First-principles data

CeNa2S4Sr in P2/m; DFT-r2SCAN; electron effective mass along b: 9.1 m0
α-bismuth tin oxide in Cc; DFT-r2SCAN; me* at 10° from the (100) plane normal: 0.42 m0; electron effective mass along b: 0.44 m0; effective mass mn* for electrons 10° away from the c axis: 0.46 m0
RbYHgO3 in P21/m; DFT-r2SCAN; electron mass 6° off the a-axis: 0.66 m0; electron effective mass along b: 0.95 m0; effective mass of electrons at an angle of 6° to the normal of the ab plane: 2.5 m0
Ga2SiF6 in Pnnm; DFT-r2SCAN; conduction-band effective mass along c: 0.84 m0; effective electron mass in the a direction: 0.96 m0; electron effective mass along b: 1.1 m0
Cl4F2GeTl2 in C2/m; r2SCAN+rVV10; electron effective mass along b: 0.69 m0; electron mass 6° off the a-axis: 1.3 m0; effective mass of electrons at an angle of 6° to the normal of the ab plane: 5.8 m0
CeHCl5 in C2/c; r2SCAN+rVV10; effective electron mass at 2° to the [101] direction: 24 m0
PaIrS4 in Cccm; DFT-r2SCAN; electron effective mass along b: 0.92 m0; effective electron mass in the a direction: 1.4 m0; conduction-band effective mass along c: 2.1 m0
α-calcium pentafluoroaluminate; DFT-r2SCAN; electron effective mass along b: 0.57 m0; conduction-band effective mass along c: 0.57 m0; conduction-band effective mass along the bc-plane normal: 0.61 m0
ClCuErO6Te2 in P21/c; DFT-r2SCAN; electron mass 3° off the a-axis: 36 m0
Li2O7SrTa2 in I4/mmm; DFT-r2SCAN; electron effective mass in the ab plane: 0.31 m0
F6FePdRb in P312; r2SCAN+U; electron effective mass in the ab plane: 18 m0
Na2YInBr6 in R3; r2SCAN+rVV10; electron effective mass in the ab plane: 2.4 m0; conduction-band effective mass along c: 3.1 m0